Formula; System; Method; Remark; Highest temperature of the ALD window, scanned from 50 to 400 °C [°C]
thermal ALD of Ir on Ir(111) from Ir(CH2CHCH2)(CO)3, then O2, then CH3OH; doses: 10 Pa for 2 s then 100 Pa for 10 s then 100 Pa for 10 s, with 5 s purges; a mean-field microkinetic model on optB88-vdW//rev-vdW-DF2 (worse than guessing on published processes); "this model missed its lab check; the model has no sink for the precursor's carbon, so any that stays limits growth; no sign that the precursor is stable; near this end, growth that counts as self-limited may still rise with the dose"; 250